DFT results

PdTeSe (space group P3m1), (11-20) surface, 5.9 Å film by rev-vdW-DF2 -> WF 5.19 eV
trigonal Ga$_{3}$PAsSb(11-20) (space group P3m1), 6.0 Å slab by r²SCAN -> ionization potential 5.20 eV
In3AlGa2P2As4 (space group C222) by PBE -> cell volume per atom 25.5 A^3/atom
Ga$_{6}$TeSe$_{5}$, sheet by AM05 (remark: doubtful) -> ionization potential 5.47 eV
zinc-blende AlAs (space group F-43m), (110) surface, 4.1 Å film by HSEsol -> theoretical band-gap energy 2.63 eV; vs experiment: bulk AlAs (F-43m): band gap 2.2 eV (298 K)
orthorhombic TaNbN$_{2}$ (space group Pmm2) by PBE -> density of states within about 0.4 eV of the Fermi energy 0.087 states/eV per atom
tetragonal NbRu$_{2}$Al (space group P4/mmm) by AM05 -> density of states within about 0.2 eV of the Fermi energy 0.304 states/eV per atom, avg. Fermi velocity v$_{F}$ 4.312 10⁵ m/s
trigonal TaWN$_{2}$ (space group P3m1), neutral vacant N site (Va$_\text{N}$) (next to 3 Ta and 1 W), +0.8% biaxial strain in the (0001) plane, 32-atom supercell by PW91 -> density of states within about 0.4 eV of the Fermi energy 0.480 states/eV per atom
monoclinic MgSn$_{2}$O$_{3}$(010) (space group P2$_{1}$/m), 6.0 Å slab by PET-OMAD-S (machine-learned potential) -> surface energy 0.58 J m-2
trigonal HfSiC$_{2}$(11-20) (space group P3m1), 6.6 Å slab by PBEsol -> ionization potential 4.11 eV
NbWO4 (space group I-4m2), (100) surface, 6.0 Å film by PBE -> surface energy 1.29 J m-2
L10 NiFe(110), 8.7 Å slab by r²SCAN -> WF 4.61 eV